Calculated properties

Crystal & Symmetry & Case & Method & Remark & Result & expt. \\
\hline
PdNiZr$_{4}$ & I422 & - & DFT-r2SCAN & - & lowest zone-centre optic mode frequency (negative when imaginary) 113.0 1/cm & - \\
MgZn5Se4Te2 & P31m & - & optB88-vdW & - & hole eff. mass (directional harmonic avg.) 0.281 m_e & - \\
Ga$_{4}$NP$_{3}$ & Pmm2 & - & DFT (LDA) & - & cell volume per atom 17.3 Å3/atom & - \\
Ca3BrCl5 & Amm2 & - & DFT-r2SCAN & doubtful & hole eff. mass (directional harmonic avg.) 3.265 m_e & - \\
InScN$_{2}$ & R3m & - & DFT-r2SCAN & doubtful & static dielectric constant 12.2 & - \\
Pt$_{3}$Ir$_{5}$ & P4/mmm & - & DFT-PBEsol & - & C33 489.7 GPa; C44 184.6 GPa; ν (Hill average) 0.299; aggregate compressional wave velocity V$_{P}$ 4.998 km s⁻¹; polycrystalline transverse sound velocity 2.678 km s⁻¹; elastic Debye temperature θ$_{D}$ 365.8 K & - \\
HgTe (mercury telluride) & Pmmn & - & DFT-PBEsol & - & lowest zone-centre optic mode frequency (negative when imaginary) 14.76 1/cm & - \\
InCuAg$_{2}$ & P4/mmm & - & DFT-HSE06 & - & calculated bandgap energy 0.00 eV & - \\
Ca$_{2}$O$_{2}$Cl$_{3}$ & C2/m & - & MACE-MPA-0 (machine-learned potential) & doubtful: it relaxed to a cell whose proportions differ from the given one's by over 8% & E$_{form}$ -2.07 eV per atom & - \\
CaBa$_{2}$S$_{3}$ & P$\bar{3}$m1 & - & DFT (LDA) & - & cell volume per atom 27.7 Å3/atom & - \\
PdSrO$_{3}$ & P6$_{3}$22 & - & DFT-r2SCAN & - & cell volume per atom 15.2 Å3/atom & - \\
AgMo & Amm2 & - & DFT-PBEsol & - & density of electronic states g(E) within roughly 0.2 eV on either side of the Fermi level 0.648 states/eV per atom; G$_{VRH}$ 65.21 GPa; E$_{Hill}$ 171.7 GPa; ν (Hill average) 0.316; aggregate compressional wave velocity V$_{P}$ 4.810 km s⁻¹; polycrystalline transverse sound velocity 2.493 km s⁻¹ & - \\
ZrSnI$_{5}$Cl & P1 & - & DFT-r2SCAN & - & cell volume per atom 40.2 Å3/atom & - \\
CsHTe3 & P21 & - & DFT-PBEsol & - & lowest zone-centre optic mode frequency (negative when imaginary) 20.51 1/cm & - \\
Ag$_{2}$RbKCs$_{2}$Sb$_{2}$ & Pm & - & PET-OMAD-S (machine-learned potential) & - & polycrystalline transverse sound velocity 1.357 km s⁻¹; elastic Debye temperature θ$_{D}$ 134.0 K & - \\
GaN (gallium nitride) & - & +2% biaxial strain parallel to (11$\bar{2}$0) & AM05 & - & calculated direct gap E$_{g}$,dir 1.663 eV & unstrained GaN (wurtzite, P63mc): band gap = 3.42 eV (300 K) \\
MgZn$_{2}$BaSi$_{2}$O$_{8}$ & P$\bar{3}$ & - & BLYP & - & lowest zone-centre optic mode frequency (negative when imaginary) 97.12 1/cm & - \\
Al$_{2}$Cu$_{3}$Y & P6/mmm & - & r2SCAN+SOC & - & E$_{form}$ -0.39 eV per atom & - \\
chalcopyrite magnesium germanium arsenide & - & - & DFT-r2SCAN & - & a 5.957 angstrom; unit cell dimension c 11.11 angstrom; density ρ 4.158 g cm⁻³; mean nearest-neighbour distance 2.482 angstrom & - \\
SrO$_{2}$ (strontium peroxide) & Immm & +1% strain applied along the [100] axis & DFT-r2SCAN & - & ΔE vs. the undeformed cell 0.375 meV atom⁻¹; longitudinal stress in uniaxial tension (+) or compression (−) 0.852 GPa & - \\
GaHgBr$_{4}$ & P$\bar{1}$ & P = 6 GPa & r2SCAN+D3(BJ) & - & a 6.275 angstrom; lattice parameter b 6.206 angstrom; unit cell dimension c 9.237 angstrom; density ρ 6.490 g cm⁻³; mean nearest-neighbour distance 2.343 angstrom; smallest first-neighbour distance of mercury 2.534 angstrom & - \\
Zn$_{4}$SrS$_{5}$ & C2/m & - & GLLB-SC & - & calculated bandgap energy 2.10 eV & - \\
CuF$_{3}$ (copper(III) fluoride) & C2/m & -2.4% biaxial strain parallel to (001) & r2SCAN+D3(BJ) & - & cell volume per atom 11.6 Å3/atom & - \\
Ga$_{5}$FeHf & P4/mmm & - & TM & - & calculated bandgap energy 0.00 eV & - \\